DFT results

tetragonal Nb2Ru (I4/mmm, tetragonal), (001) facet, 4.8-Å-thick slab by r²SCAN -> mean nearest-neighbour distance 2.626 Å, geometric slab thickness excluding atomic radii 2.658 Å, shortest interatomic contact 2.626 Å
cubic double perovskite Ba2HoTaO6, (110) facet, 5.9-Å-thick slab by PBEsol -> mean nearest-neighbour distance 2.096 Å, geometric slab thickness excluding atomic radii 5.061 Å, shortest interatomic contact 1.846 Å
rhombohedral MgIr2Zn6 (R-3m, rhombohedral), (11-20) facet, 14.6-Å-thick slab by r²SCAN -> mean nearest-neighbour distance 2.488 Å, geometric slab thickness excluding atomic radii 13.48 Å, shortest interatomic contact 2.378 Å
tetragonal PuIr2Si2 (P4/nmm, tetragonal), (100) facet, 4.1-Å-thick slab by PBEsol (remark: not the ground state) -> mean nearest-neighbour distance 2.458 Å, geometric slab thickness excluding atomic radii 2.462 Å, shortest interatomic contact 2.341 Å
orthorhombic NbRu3Ni2Al4 (Amm2, orthorhombic), (010) facet, 8.4-Å-thick slab by r²SCAN -> mean nearest-neighbour distance 2.521 Å, geometric slab thickness excluding atomic radii 6.451 Å, shortest interatomic contact 2.459 Å
tetragonal MoGeSi (P4/nmm, tetragonal), (100) facet, 5.1-Å-thick slab by r²SCAN -> mean nearest-neighbour distance 2.511 Å, geometric slab thickness excluding atomic radii 3.496 Å, shortest interatomic contact 2.444 Å
rhombohedral Ag8Cu (R-3, rhombohedral), (0001) facet, 6.9-Å-thick slab by r²SCAN -> mean nearest-neighbour distance 2.810 Å, geometric slab thickness excluding atomic radii 4.562 Å, shortest interatomic contact 2.805 Å
tetragonal Rb (I4/mmm, tetragonal), (001) facet, 21.3-Å-thick slab by r²SCAN -> mean nearest-neighbour distance 4.978 Å, geometric slab thickness excluding atomic radii 19.49 Å, shortest interatomic contact 4.962 Å
orthorhombic BaNiO2 (Cmcm, orthorhombic), (100) facet, 14.1-Å-thick slab by r²SCAN -> mean nearest-neighbour distance 2.052 Å, geometric slab thickness excluding atomic radii 13.45 Å, shortest interatomic contact 1.802 Å
hexagonal TaIrRh (P63/mmc, hexagonal), (10-10) facet, 11.4-Å-thick slab by r²SCAN -> mean nearest-neighbour distance 2.531 Å, geometric slab thickness excluding atomic radii 9.944 Å, shortest interatomic contact 2.373 Å
W3Te4, (10-11) film, about 14 Å thick, with S for the outermost Te by PBEsol -> mean nearest-neighbour distance 2.631 Å, separation of the outermost nuclei along the surface normal 11.72 Å, substituent–host NN distance in the slab 2.402 Å
VRh3Ga2 (P4/mmm), (110) surface, 6.0 Å film by r²SCAN -> mean nearest-neighbour distance 2.540 Å, geometric slab thickness excluding atomic radii 4.505 Å, shortest interatomic contact 2.450 Å
monoclinic Ba4SbBr5 (C2/m, monoclinic), (110) facet, 9.5-Å-thick slab by HSE06 -> mean nearest-neighbour distance 3.239 Å, geometric slab thickness excluding atomic radii 8.374 Å, shortest interatomic contact 3.191 Å
YVGe (P4/nmm), (100) surface, 9.6 Å film by r²SCAN (remark: doubtful) -> mean nearest-neighbour distance 2.690 Å, geometric slab thickness excluding atomic radii 7.962 Å, shortest interatomic contact 2.534 Å
tetragonal Sr4PbS5 (I4/mmm, tetragonal), (100) facet, 6.3-Å-thick slab by HSE06 -> mean nearest-neighbour distance 2.948 Å, geometric slab thickness excluding atomic radii 4.253 Å, shortest interatomic contact 2.910 Å
rhombohedral IrF3 (R-3c, rhombohedral), (11-20) facet, 12.4-Å-thick slab by HSE06 -> mean nearest-neighbour distance 1.971 Å, geometric slab thickness excluding atomic radii 12.43 Å, shortest interatomic contact 1.885 Å
GaNbO4 (P2/c), (010) surface, 5.6 Å film by HSE06 -> mean nearest-neighbour distance 1.850 Å, geometric slab thickness excluding atomic radii 4.334 Å, shortest interatomic contact 1.839 Å
tetragonal Cu7GaSi2 (I4/mmm, tetragonal), (100) facet, 5.9-Å-thick slab by r²SCAN -> mean nearest-neighbour distance 2.363 Å, geometric slab thickness excluding atomic radii 4.363 Å, shortest interatomic contact 2.319 Å
L12 MnPd3 (Pm-3m), (111) surface, 4.4 Å film by PBEsol -> mean nearest-neighbour distance 2.636 Å, geometric slab thickness excluding atomic radii 2.233 Å, shortest interatomic contact 2.636 Å
monoclinic SrZnSn2 (P21/m, monoclinic), (110) facet, 9.8-Å-thick slab by r²SCAN -> mean nearest-neighbour distance 2.811 Å, geometric slab thickness excluding atomic radii 8.587 Å, shortest interatomic contact 2.568 Å
tetragonal HfZr2NbN4 (P4/mmm, tetragonal), (110) facet, 6.7-Å-thick slab by r²SCAN -> mean nearest-neighbour distance 2.182 Å, geometric slab thickness excluding atomic radii 4.791 Å, shortest interatomic contact 2.014 Å
MgSc5Zn4 (P4/mmm), (110) surface, 9.3 Å film by r²SCAN -> mean nearest-neighbour distance 2.858 Å, geometric slab thickness excluding atomic radii 7.221 Å, shortest interatomic contact 2.802 Å
Hf2IrPd, (001) thin film, ca. 9 Å thick, in the ordered crystal's own setting, outermost Ir sites occupied by Ni by PBEsol -> mean nearest-neighbour distance 2.631 Å, separation of the outermost nuclei along the surface normal 6.583 Å, substituent–host NN distance in the slab 2.602 Å
tetragonal SrTaIr2Al (I-4m2, tetragonal), (100) facet, 8.4-Å-thick slab by r²SCAN -> mean nearest-neighbour distance 2.628 Å, geometric slab thickness excluding atomic radii 6.589 Å, shortest interatomic contact 2.456 Å